{"compound": "third transition state in the aqueous cleavage of the Zr-O bond of Zr(OSiH3)2(OH)-OSiH3 (a cluster model of a silicate of Zr) by HF2⁻", "system": "3 further explicit waters, etchant at 1 mol/L, a path on which the metal first binds the new group; at this point: H transfer", "method": "ωB97M-V/SMD//B3LYP-D4", "bond order (Wiberg) of the Zr–O linkage to the departing fragment": 0.39, "IAO charge on the central Zr atom [e]": 1.74, "IAO atomic charge on the departing O atom [e]": -0.94}